Calculated properties

Compound & System & Functional & Remark & Hf 4f7/2 core ionization energy (relative to the vacuum level of the surface with no adsorbate, calibrated using one experimental peak) [eV] \\
\hline
am-HfO$_{2}$ with a surface OH concentration of 6.7 per nm² & surface Hf atom (bonded to 6 O, and to As of the adsorbate; 3.3 Å below the adsorbate-free surface's top heavy atom) beside intact adsorbed AsH3, at a coverage of 0.84/nm² & HSE06 ΔSCF on r2SCAN+rVV10 geometries & its lab check passed, but had no case like this; one small patch, and a learned potential made the glass; its calibration, in a metal, may not carry over; less sure for a transition metal in a compound & 20.75 \\
α-cristobalite SiO2(101) with 4.9 single silanols per nm² & Hf atom (in C8H21HfN2; bonded to H and 2 N, and to 2 O of the surface) of the adsorbed product of the step O-Hf(NEt2)3* → O-HfH(NEt2)2* + EtN=CHMe (earlier: Hf(NEt2)4 binds at O-H and loses NEt2 as HNEt2), coverage 0.61 per nm² & PBEsol ΔSCF on r2SCAN+rVV10 geometries & its lab check passed, but had no case like this; its calibration, in a metal, may not carry over; the product may have lower forms; less sure for a transition metal in a compound & 20.58 \\